Computed values

[G₀W₀@HSE06] Be2SeS in P-4m2: lowest direct QP gap from one-shot GW starting from HSE06 = 4.59 eV, minimum direct gap minus fundamental gap (G0W0 on HSE06) = 0.22 eV